First-principles data

## HfZr2MoN4 (space group Pmmm, #47)
SevenNet-0 (machine-learned potential) results
remark: without LO-TO splitting
highest optical phonon frequency at Γ: 476 cm-1

## Zn4SSeTe2 (space group R3m, #160)
PBEsol results
remark: without LO-TO splitting
highest optical phonon frequency at Γ: 303 cm-1

## CdZn2In2O6 (space group R3m, #160), at 10 GPa
r²SCAN results
remark: without LO-TO splitting
highest optical phonon frequency at Γ: 739 cm-1

## Mg5ScPd3Zn3 (space group Imm2, #44)
r²SCAN results
remark: without LO-TO splitting
highest optical phonon frequency at Γ: 290 cm-1

## chalcopyrite silver aluminum ditelluride, biaxial ε∥ = +1.6%, (110) plane
PBEsol results
remark: without LO-TO splitting
highest optical phonon frequency at Γ: 306 cm-1

## CdZn3S4 (space group R3m, #160), at 3 GPa
Stillinger-Weber (force field) results
remark: without LO-TO splitting
highest optical phonon frequency at Γ: 477 cm-1

## KAuI2 (potassium diiodoaurate(I)) (space group P6_3/mmc, #194)
AM05 results
remark: without LO-TO splitting
highest optical phonon frequency at Γ: 210 cm-1

## Ta4C3Si (space group Pmm2)
SevenNet-l3i5 (machine-learned potential) results
remark: doubtful: it relaxed to a cell whose proportions differ from the given one's by over 8%; without LO-TO splitting
highest optical phonon frequency at Γ: 595 cm-1